Calculations on a sheet of MoReS4 in Cm (1 layer) with r2SCAN+D3(BJ) yield a mean distance to the nearest neighbour of 2.372 Å, a height between the outermost atoms of 3.208 Å, a lattice constant a of 3.098 Å and a lattice constant b of 11.34 Å.
Calculations on La4Sc(1 1 0) in I4/mmm, tetragonal (7.7-Å-thick slab) with r2SCAN meta-GGA yield a mean distance to the nearest neighbour of 3.358 Å, a distance between the film's outermost nuclei of 4.945 Å and a shortest distance between two atoms of 3.166 Å.
With r2SCAN meta-GGA, we obtain for BaPdSi3(1 0 0) in I4mm, tetragonal (8.7-Å-thick slab) a mean distance to the nearest neighbour of 2.611 Å, a distance between the film's outermost nuclei of 6.977 Å and a shortest distance between two atoms of 2.363 Å.
With HSE06 hybrid DFT, we obtain for the (010) surface of InGaS2 in P21/m (5.5 Å film) a mean distance to the nearest neighbour of 2.335 Å, a distance between the film's outermost nuclei of 4.346 Å and a shortest distance between two atoms of 2.133 Å.
With r2SCAN meta-GGA, we obtain for AuAsTe4(0 1 0) in C2/m, monoclinic (8.4-Å-thick slab) a mean distance to the nearest neighbour of 2.690 Å, a distance between the film's outermost nuclei of 6.587 Å and a shortest distance between two atoms of 2.628 Å.
Calculations on scheelite-type CaMoO4(0 0 1) in I41/a, tetragonal (11.3-Å-thick slab) with r2SCAN meta-GGA yield a mean distance to the nearest neighbour of 1.879 Å, a distance between the film's outermost nuclei of 10.41 Å and a shortest distance between two atoms of 1.752 Å.
With r2SCAN meta-GGA, we obtain for Zn2ZrGe2(0 0 1) in Cmcm, orthorhombic (3.8-Å-thick slab) a mean distance to the nearest neighbour of 2.496 Å, a distance between the film's outermost nuclei of 2.763 Å and a shortest distance between two atoms of 2.441 Å.
Calculations on TiPtAuCu(1 0 0) in I-4m2, tetragonal (9.7-Å-thick slab) with r2SCAN meta-GGA yield a mean distance to the nearest neighbour of 2.669 Å, a distance between the film's outermost nuclei of 8.066 Å and a shortest distance between two atoms of 2.569 Å.